First-principles data

Crystal  Case  Theory  Remark  Result
amorphous oxide with a metal composition of In:Ga:Zn = 1:2:1  O atom (bonded to 1 In, 1 Ga and 1 Zn; 2.38 Å from the defect) at an O vacancy holding two H (charge +2; as one H on metal and a hydroxyl; the missing O was bonded to 2 In, 1 Ga and 1 Zn; nearest metals Zn at 2.0 Å, In at 2.2 Å, In at 2.3 Å, Ga at 2.5 Å and In at 3.4 Å)  DFT-r2SCAN  such values missed their lab check; a learned potential made the glass; the sign means little, as η is near 1  ¹⁷O quadrupolar coupling constant C_Q 3.92 MHz; quadrupole asymmetry parameter η 1
amorphous In-Ga-Zn oxide (In:Ga:Zn = 1:3:6)  O atom (bonded to 4 Zn; 2.77 Å from the defect) at an O vacancy (charge 0; the missing O was bonded to 1 Ga and 3 Zn; nearest metals Ga at 1.6 Å, Zn at 1.7 Å, Zn at 1.8 Å, Zn at 2.7 Å and Zn at 3.0 Å)  LAK on r2SCAN geometries  such values missed their lab check; a learned potential made the glass  ¹⁷O quadrupolar coupling constant C_Q -2.81 MHz
amorphous In-Ga-Zn oxide (In:Ga:Zn = 2:1:3)  O atom (bonded to 1 In, 1 Ga and 2 Zn; 2.70 Å from the defect) at an O vacancy holding one H (charge +1; as H on metal; the missing O was bonded to 3 In and 1 Zn; nearest metals In at 2.0 Å, Zn at 2.3 Å, In at 2.4 Å, In at 2.5 Å and Zn at 2.8 Å)  LAK on r2SCAN geometries  such values missed their lab check; a learned potential made the glass  ¹⁷O quadrupolar coupling constant C_Q 1.91 MHz
amorphous oxide with a metal composition of In:Ga:Zn = 1:4:1  O atom (bonded to 1 In, 1 Ga and 1 Zn; 3.22 Å from the defect) at an O vacancy holding one H (charge +1; as H on metal; the missing O was bonded to 1 In, 1 Ga and 1 Zn; nearest metals Ga at 1.9 Å, In at 2.1 Å, Zn at 2.2 Å, Ga at 3.5 Å and Zn at 3.6 Å)  LAK on r2SCAN geometries  such values missed their lab check; a learned potential made the glass  ¹⁷O quadrupolar coupling constant C_Q 4.79 MHz
amorphous oxide with a metal composition of In:Ga:Zn = 1:3:2  O atom (of a hydroxyl; neighbours Ga at 2.05 Å (which has 3 O), Zn at 2.11 Å (4 O), In at 2.34 Å (6 O); H at 0.983 Å; 0.98 Å from the defect) at interstitial H (charge -1; as a hydroxyl; nearest metals Ga at 2.3 Å, Zn at 2.4 Å, Zn at 2.7 Å, In at 2.8 Å and Ga at 2.8 Å)  DFT-r2SCAN  such values missed their lab check; a learned potential made the glass; metals trap two of the electrons, and in HSE06 such forms are almost never as stable as charge +1; includes a lasting rearrangement of the glass  ¹⁷O quadrupolar coupling constant C_Q -5.79 MHz; quadrupole asymmetry parameter η 0.40
amorphous gallium-zinc oxide (2:1 Ga:Zn)  O atom (bonded to 2 Ga and 1 Zn; 3.22 Å from the defect) at an O vacancy (charge 0; the missing O was bonded to 3 Ga; nearest metals Ga at 1.4 Å, Ga at 1.6 Å, Ga at 2.0 Å, Zn at 3.4 Å and Ga at 3.5 Å)  HSE06 on r2SCAN geometries  such values missed their lab check; a learned potential made the glass  ¹⁷O quadrupolar coupling constant C_Q -4.97 MHz
amorphous oxide with a metal composition of In:Ga:Zn = 3:1:1  O atom (bonded to 4 In; 3.83 Å from the defect) at an O vacancy holding one H (charge +1; as H on metal; the missing O was bonded to 3 In and 1 Zn; nearest metals In at 2.1 Å, In at 2.2 Å, Zn at 2.2 Å, In at 2.4 Å and Ga at 2.9 Å)  LAK on r2SCAN geometries  such values missed their lab check; a learned potential made the glass  ¹⁷O quadrupolar coupling constant C_Q 1.20 MHz
amorphous In-Ga oxide (In:Ga = 1:5)  O atom (bonded to 1 In and 2 Ga; 3.12 Å from the defect) at interstitial H (charge -1; as H on metal; nearest metals Ga at 1.5 Å, Ga at 2.3 Å, Ga at 2.9 Å, Ga at 3.3 Å and In at 3.4 Å)  DFT-r2SCAN  such values missed their lab check; a learned potential made the glass; usually not the lowest form at this charge  ¹⁷O quadrupolar coupling constant C_Q 4.58 MHz; quadrupole asymmetry parameter η 0.30
amorphous oxide with a metal composition of In:Ga:Zn = 1:1:4  O atom (bonded to 1 In, 1 Ga and 1 Zn at 1.84 to 2.01 Å), sample 6, generated by quenching, no defect introduced  r2SCAN with semicore states  such values missed their lab check; a learned potential made the glass; the sign means little, as η is near 1  ¹⁷O quadrupolar coupling constant C_Q 5.07 MHz
amorphous In-Ga-Zn oxide (In:Ga:Zn = 2:3:1)  O atom (bonded to 1 In, 1 Ga and 1 Zn; to 1 In, 1 Ga and 2 Zn without the defect; 2.85 Å from the defect) at an O vacancy holding one H (charge +1; as H on metal; the missing O was bonded to 2 In and 2 Ga; nearest metals Ga at 1.9 Å, In at 2.3 Å, Ga at 2.5 Å, In at 2.8 Å and Ga at 3.6 Å)  LAK on r2SCAN geometries  such values missed their lab check; a learned potential made the glass  ¹⁷O quadrupolar coupling constant C_Q 4.90 MHz
amorphous indium-gallium oxide (1:2 In:Ga)  O atom (bonded to 3 In; 3.39 Å from the defect) at an O vacancy (charge +2; the missing O was bonded to 3 In and 1 Ga; nearest metals In at 2.3 Å, In at 2.3 Å, Ga at 2.5 Å, In at 2.9 Å and Ga at 3.6 Å)  DFT-r2SCAN  such values missed their lab check; a learned potential made the glass; includes a lasting rearrangement of the glass  ¹⁷O quadrupolar coupling constant C_Q 5.47 MHz; quadrupole asymmetry parameter η 0.21
amorphous In-Ga-Zn oxide (In:Ga:Zn = 5:1:6)  O atom (bonded to 2 In and 1 Zn at 1.94 to 2.15 Å), defect-free, quenched sample 7  r2SCAN with semicore states  such values missed their lab check; a learned potential made the glass  ¹⁷O quadrupolar coupling constant C_Q 4.55 MHz
amorphous Ga-Zn oxide (Ga:Zn = 1:5)  O atom (bonded to 4 Zn; 3.04 Å from the defect) at interstitial H (charge -1; as a hydroxyl; nearest metals Zn at 2.4 Å, Zn at 2.4 Å, Zn at 2.5 Å, Ga at 2.6 Å and Zn at 2.8 Å)  HSE06 on r2SCAN geometries  such values missed their lab check; a learned potential made the glass; metals trap two of the electrons, and in HSE06 such forms are almost never as stable as charge +1  ¹⁷O quadrupolar coupling constant C_Q 0.93 MHz
amorphous In-Zn oxide (In:Zn = 1:1)  O atom (bonded to 1 In and 3 Zn; 2.91 Å from the defect) at interstitial H (charge -1; as H on metal; nearest metals Zn at 1.6 Å, Zn at 1.6 Å, In at 2.9 Å, In at 2.9 Å and In at 3.2 Å)  LAK on r2SCAN geometries  such values missed their lab check; a learned potential made the glass; usually not the lowest form at this charge; includes a lasting rearrangement of the glass  ¹⁷O quadrupolar coupling constant C_Q -2.21 MHz
amorphous oxide with a metal composition of In:Ga:Zn = 10:1:1  O atom (bonded to 4 In; 3.31 Å from the defect) at interstitial H (charge -1; as a hydroxyl; nearest metals In at 2.4 Å, In at 2.5 Å, In at 2.7 Å, In at 2.9 Å and Ga at 3.2 Å)  DFT-r2SCAN  such values missed their lab check; a learned potential made the glass; it may ionize in a larger cell; metals trap two of the electrons, and in HSE06 such forms are almost never as stable as charge +1; includes a lasting rearrangement of the glass  ¹⁷O quadrupolar coupling constant C_Q 3.99 MHz; quadrupole asymmetry parameter η 0.20
amorphous oxide with a metal composition of In:Ga:Zn = 3:2:1  O atom (of a hydroxyl; neighbours Ga at 1.95 Å (which has 4 O), In at 2.20 Å (5 O), In at 2.35 Å (6 O); H at 0.990 Å; 0.99 Å from the defect) at interstitial H (charge +1; as a hydroxyl; nearest metals Ga at 2.4 Å, In at 2.5 Å, In at 2.8 Å, In at 2.9 Å and In at 3.0 Å)  DFT-r2SCAN  such values missed their lab check; a learned potential made the glass; the sign means little, as η is near 1  ¹⁷O quadrupolar coupling constant C_Q -4.66 MHz; quadrupole asymmetry parameter η 0.87